Computed values

With HLE17, we obtain for the (110) facet of tetragonal AlN [P4₂/mnm, No. 136] (13.1 Å film) an electron affinity of 3.69 eV. In the lab, AlN (P63mc) shows an electron affinity of 1.9 eV.
With DFT (r2SCAN), we obtain for substitutional arsenic on the silicon site in orthorhombic Ti₃SiO [Cmcm, No. 63] (1 in 6) a lattice constant a of 3.182 Å, a lattice constant b of 10.31 Å, a lattice constant c of 7.932 Å, a mean distance from the doped site to its 8 nearest neighbours of 2.588 Å and a change in volume per atom of 0.424 %.
With DFT (r2SCAN), we obtain for the (001) facet of monoclinic WMg₃O₆ [P2₁/c, No. 14] (11.3 Å film) a calculated band gap of 3.46 eV.
With hybrid DFT (HSE06), we obtain for a neutral vacancy on the zinc sublattice (site 4 of 4) in trigonal Zn₈MoTa₃ [P3m1, No. 156] (36-atom cell) a density of states within about 0.4 eV of the Fermi level of 0.331 states/eV per atom.
Calculations on the (100) surface of Ca2MgSe3 [Immm] (8.1 Å film) with DFT (r2SCAN) yield an electron affinity of 2.85 eV.
Calculations on the (100) facet of tetragonal NiCoCaGe₂ [I4̄m2, No. 119] (5.9 Å film) with DFT (r2SCAN) (remark: doubtful) yield a work function of 3.99 eV.
Calculations on a (0001) surface slab of Ge₃N₄ (about 8 Å thick) with HSEsol yield a calculated smallest direct gap of 1.936 eV.
With hybrid DFT (HSE06), we obtain for the (110) facet of orthorhombic Sr₂OTe [Cmcm, No. 63] (16.2 Å film) an electron affinity of 2.32 eV.
Calculations on the (010) facet of triclinic Ni₂SeTe₂ [P1̄, No. 2] (10.6 Å film) with DFT (r2SCAN) yield a calculated band gap of 0.00 eV.
Calculations on tetragonal Ni₃Pt₅ [P4/mmm, No. 123] with PBEsol+DMFT yield a largest lasting moment of a d shell in the paramagnet of 0.354 μB and a largest instantaneous moment of a d shell of 1.068 μB.
Calculations on SrSc2O4 [Fd-3m] with DFT (LDA) yield a calculated widest gap near the Fermi level of 3.415 eV and a calculated gap between filled and empty levels of 3.415 eV.
Calculations on the (100) facet of tetragonal Au₂RhY [I4/mmm, No. 139] (4.0 Å film) with PET-OMat-S (machine-learned potential) yield a surface energy of 1.24 J/m².
Calculations on substitutional silicon on the antimony site in monoclinic SbAsTe₃ [C2/m, No. 12] (1 in 6) with PET-OMat-S (machine-learned potential) (remark: doubtful: it includes the strain energy of another functional's geometry) yield a substitution energy of 0.52 eV.
Calculations on substitutional zinc on the nickel site in tetragonal GaNiZr₄ [I422, No. 97] (1 in 4) with v2-sregTM yield a density of states within about 0.4 eV of the Fermi level of 1.101 states/eV per atom.
With DFT (r2SCAN), we obtain for a neutral vacancy on the sodium sublattice (site 1 of 2) in monoclinic ZrMnNa₂Se₄ [P2/m, No. 10] (32-atom cell, from the pure elements) (remark: not the ground state) a formation energy of 2.21 eV.
With vdW-DF-cx, we obtain for the (001) facet of tetragonal ordered Si₀.₅Sn₀.₅ [P4₃22, No. 95] (4.5 Å film, hydrogen-capped) a calculated band gap of 2.45 eV.
With optB88-vdW, we obtain for the (100) facet of tetragonal BiHfMg [P4/nmm, No. 129] (10.8 Å film) (remark: doubtful: it includes the strain energy of another functional's geometry) a surface energy of 1.12 J/m².
With DFT (PBEsol), we obtain for the (101) surface of Ga2SnBi2 [I4/mmm] (3.7 Å film) a surface energy of 0.55 J/m².
With hybrid DFT (HSE06), we obtain for Li2TlI3 [P-4m2] an elastic constant C44 of 3.97 GPa, a Poisson's ratio (Hill average) of 0.356, a longitudinal speed of sound in a polycrystal of 2.180 km/s, a transverse speed of sound in a polycrystal of 1.030 km/s and an elastic Debye temperature of 105.6 K.
With DFT (r2SCAN), we obtain for a (001) surface slab of AuPd₂Hf₂ (about 10 Å thick (on the ordered crystal's own axes)) a density of states within about 0.2 eV of the Fermi level of 0.624 states/eV per atom.
With DFT (PBEsol), we obtain for a (001) surface slab of ordered LaP₀.₈As₀.₂ (about 11 Å thick ({110} on the underlying cubic axes), with Ce for the outermost La) a calculated band gap of 0.00 eV.
Calculations on tetragonal ordered Hf₀.₅Zr₀.₂₅Ti₀.₂₅PdGe₂ [I4mm, No. 107] with hybrid DFT (HSE06) yield a formation energy of -0.59 eV per atom.
Calculations on a neutral Ni vacancy (site 2 of 3) in Sr2Ni4SnSb3 [P-4m2] (30-atom cell) with DFT (PBEsol) yield a density of states within about 0.4 eV of the Fermi level of 0.580 states/eV per atom.
Calculations on substitutional silicon on the antimony site in hexagonal NiLaSb [P6₃/mmc, No. 194] (1 in 8) with DFT (PBEsol) yield a density of states within about 0.4 eV of the Fermi level of 0.618 states/eV per atom.